Simulation summary

Formula & Symmetry & Case & Functional & Surface energy per unit area [J/m^2] \\
\hline
Ru2 Y1 & P6$_{3}$/mmc, hexagonal & (10-11) slab & r²SCAN+rVV10 & 2.34 \\